Simulation summary

Zr5Si3(10-10) deposited on NaBr(100) by r2SCAN+rVV10 with HSE06 band edges (remark: this method failed a lab check: a barrier's change between two metals on one substrate) -> n-SBH 0.07 eV, p-SBH 5.27 eV
AuSn(10-11) deposited on GaAs(110) by r2SCAN+rVV10 with HSE06 band edges (remark: this method failed a lab check: a barrier's change between two metals on one substrate) -> n-SBH 0.84 eV, p-SBH 0.46 eV
Ag3Sn(100) with a Rh(110) overlayer by r2SCAN+rVV10 -> separation work 3.27 J/m^2, minimum atom–atom distance between film and substrate 2.66 Å, work function of Rh minus that of Ag3Sn 0.04 eV
Bi2S3(100) with a ThNi2(10-10) overlayer by r2SCAN+rVV10 -> minimum atom–atom distance between film and substrate 2.08 Å, potential step due to the interface dipole -0.19 eV
AlN(0001) covered by α-FeSi2 by r²SCAN -> γ_int 1.65 J/m^2
MoSr–amorphous Al2O3 interface by r²SCAN (remark: a learned potential made the glass) -> work function Φ of the detached electrode 2.543 eV, ideal work of separation with unrelaxed surfaces 2.089 J/m^2
TaSi2(10-10) deposited on Mg2GeO4(110) by r2SCAN+rVV10 with HSE06 band edges (remark: this method failed a lab check: a barrier's change between two metals on one substrate) -> n-SBH 1.13 eV, p-SBH 4.12 eV
BaCO3(100) with a Cu3Sn(001) overlayer by r2SCAN+rVV10 (remark: this method failed a lab check: work of separation) -> separation work 0.58 J/m^2
Ag2SiS3(001)/Li3Sb(100) interface by r2SCAN+rVV10 with HSE06 band edges -> ΔEv (Ag2SiS3 relative to Li3Sb) -2.22 eV, ΔEc (Ag2SiS3 relative to Li3Sb) -0.74 eV
PbSe(110) with a MgPd(110) overlayer by r2SCAN+rVV10 (remark: this method failed a lab check: work of separation) -> separation work 1.21 J/m^2
Nb(110)/single-layer WSe2 by r2SCAN+rVV10 with HSE06 band edges (remark: this method failed a lab check: a barrier's change between two contacts, against spectra) -> n-SBH 0.731 eV, p-SBH 1.018 eV
film of amorphous Hf0.5Mg0.5O1.29N0.14 on 3C-SiC by r²SCAN (remark: a learned potential made the glass; this method failed its lab check) -> gate insulator density ρ_ins 6.862 g/cm³, electronic contribution to the insulator's dielectric constant 3.842
3C-SiC(110) covered by HfMo2 by r2SCAN with HSE06 band edges (remark: this method failed its lab check) -> n-SBH 0.27 eV, p-SBH 1.95 eV
Ba4Ta2O9(10-12) with a KAuO2(011) overlayer by r2SCAN+rVV10 -> separation work 0.60 J/m^2, minimum atom–atom distance between film and substrate 2.57 Å, potential step due to the interface dipole 0.61 eV
tetragonal BaTiO3(100)/Cu2O(110) interface by r2SCAN+rVV10 with HSE06 band edges -> ΔEv (BaTiO3 relative to Cu2O) -2.33 eV, ΔEc (BaTiO3 relative to Cu2O) -0.99 eV
Y(0001)–GaPO4(01−12) interface by r2SCAN+rVV10 -> vertical distance across the interface 0.86 Å
ScNiSi on β-Ga2O3(001) by r²SCAN -> γ_int -1.54 J/m^2
β-Al0.25Ga1.75O3/β-In0.25Ga1.75O3 on β-Al0.5Ga1.5O3(010) by a dielectric-dependent hybrid with spin–orbit coupling -> ΔEc (β-In0.25Ga1.75O3 relative to β-Al0.25Ga1.75O3) -0.506 eV, calculated Eg(β-Al0.25Ga1.75O3) 5.378 eV, calculated Eg(β-In0.25Ga1.75O3) 4.894 eV
Ge in place of Si at the interface of TaSi2(10-10) on Si(001), 0.56×10¹⁴ per cm² by r²SCAN (remark: an idealized interface; this method failed its lab check) -> dopant-induced shift of the electron Schottky barrier 0.00 eV
Y2MoO6(010)/rhombohedral Ga2O3(01-12) interface by r2SCAN+rVV10 with HSE06 band edges -> ΔEv (Y2MoO6 relative to Ga2O3) 0.71 eV, ΔEc (Y2MoO6 relative to Ga2O3) -0.59 eV
SrRuO3(101) with a tetragonal HfO2(001) overlayer by r2SCAN+rVV10 (remark: this method missed its lab check) -> bulk static εr of the film material along the surface normal 16.9, optical dielectric constant of the film's bulk crystal along the film normal 4.48
Ag(111)–HfSiO4(100) interface by r2SCAN+rVV10 with HSE06 band edges -> n-SBH 2.48 eV
Ge/ZnSe interface, pseudomorphic on GaAs(110) by HSE06 with spin–orbit coupling (remark: this method failed a lab check: barrier for electrons) -> ΔEc (ZnSe relative to Ge) 0.052 eV; vs experiment: the interface of Ge with ZnSe: conduction band offset = 0.51 eV (in size, average value, amorphous and crystalline Ge, photoemission)
InGaAs2(110) covered by Nb2Se by r²SCAN -> γ_int 0.53 J/m^2